Simulation summary

Sr-Ca-Zn compound SrCa2Zn2 (Cmmm), (100) facet, 6.6 Å film by PBEsol+D3(BJ) (remark: doubtful: it includes the strain energy of another functional's geometry) => specific surface energy 0.8 J/m^2
scandium hafnium germanide (ScHfGe4) (Amm2), (010) facet, 3.8 Å film by DFT (r2SCAN) => avg. NN distance rNN 2.558 angstrom, geometric slab thickness excluding atomic radii 5.399 angstrom, closest atom–atom distance 2.444 angstrom
cubic Laves phase TiCo2 by HISS => mean density of states in a window of roughly ±0.4 eV centred on EF 0.832 states/eV per atom
ordered LaIn0.2Al0.8 (P4/mmm), V_{Al} (q = 0) defect (site 2 of 2), 40-atom cell, from the pure elements by MACE-MPA-0 (machine-learned potential) => E_f 1.0 eV